Calculations on S substituted for Si at the coincidence heterointerface between (110)-oriented tetragonal MoSi2 and (110)-oriented bcc Ta (Γ = 1/1.06 atoms/nm², 3:7 interface supercell, twisted by 24.7°, Ta lattice strained 1.4% and -3.1%) with r²SCAN (remark: not checked against measurements; an idealized interface, with no sites tried inside the Ta; the conductor would break within itself first) yield a free-surface segregation energy from a substitutional site in bulk MoSi2 (negative if bound) (solute on the Ta fracture surface) of -4.23 eV.
With r²SCAN, we obtain for Cu substituted for Mo at the coincidence interface of tetragonal MoSi2(110) and the O-terminated α-quartz SiO2(0001) surface (one solute per 1.59 nm² of interface, lattice-matched at 9:7 surface cells with a 19° twist, mismatch strain of 4.4% and 4% taken up by SiO2) (remark: not checked against measurements; an idealized interface, with no sites tried inside the SiO2; the partner has distorted; the conductor would break within itself first; the fracture surfaces are metastable; the bare oxygen-rich face may have a lower form) a free-surface segregation energy from a substitutional site in bulk MoSi2 (negative if bound) (solute on the MoSi2 fracture surface) of -4.07 eV.